Simulation summary

At the DFT-r2SCAN level, YTaAg3Ga3 in P-4m2 (remark: doubtful) shows a density of states within about 0.2 eV of the Fermi level of 0.442 states/eV per atom.
At the DFT-PBEsol level, NbNiAl2 in I-4m2 (+2% uniaxial strain along [100], other dimensions held) shows a density of states within about 0.2 eV of the Fermi level of 0.874 states/eV per atom and a mean Fermi velocity of 2.861 10⁵ m/s.